Calculated properties

| compound | space group | system | method | remark | substitution energy [eV] |
|---|---|---|---|---|---|
| Ti$_3$W$_2$Hf$_3$Si$_8$ | #6 | Ni$_{Si}$ center (site 8 of 8), 1 out of 16 | PBEsol | doubtful: the cell may not be fully relaxed | 0.21 |
| Sn4S3Se5 | P3m1 | I substituting for Se (site 2 of 5), 1 in 15 | HSE06+D3(BJ) | doubtful: it includes the strain energy of another functional's geometry | 0.30 |
| Zr3TiSb2As2 | P3m1 | Y substituting for Zr (site 2 of 3), 1 in 12 | MS-PBEl | - | -0.34 |
| HfZr5N6 | P-6m2 | Sc substituting for Zr (site 1 of 3), 1 in 20 | SG4 | doubtful: it includes the strain energy of another functional's geometry | 0.02 |
| Sb$_4$S$_3$SeTe$_2$ | #8 | Bi$_{Sb}$ center (next to 6 Te), 1 out of 12 | rVV10 | - | -0.18 |
| Fe$_3$Ti$_2$Sc | #123 | vanadium-for-titanium substitution, 1 out of 8 | r2SCAN | - | 0.13 |
| SnZnAg$_2$Te$_4$ | #121 | Cu$_{Zn}$ center, 1 out of 4 | HSE06 | doubtful: it includes the strain energy of another functional's geometry | 1.08 |
| Hg$_3$CdSe$_4$ | #31 | P$_{Se}$ center (site 1 of 3), 1 out of 16 | HSE06 | doubtful: it includes the strain energy of another functional's geometry | 1.90 |